According to r²SCAN+rVV10, monoclinic RbAgZrSeS₂ in P2₁/m has an rms displacement of Rb along the a axis at 298 K of 0.134 Å, an RMS atomic displacement (Rb, b axis, 298 K) of 0.123 Å, an rms thermal displacement of Rb atoms parallel to c at 298 K of 0.146 Å, an rms displacement of Ag along the a axis at 298 K of 0.156 Å, an RMS atomic displacement (Ag, b axis, 298 K) of 0.119 Å and an rms thermal displacement of Ag atoms parallel to c at 298 K of 0.128 Å.
According to r2SCAN, lacroixite (NaAl(PO₄)F) has an rms displacement of F along the a axis at 298 K of 0.091 Å, an RMS atomic displacement (F, b axis, 298 K) of 0.071 Å and an rms thermal displacement of F atoms parallel to c at 298 K of 0.062 Å.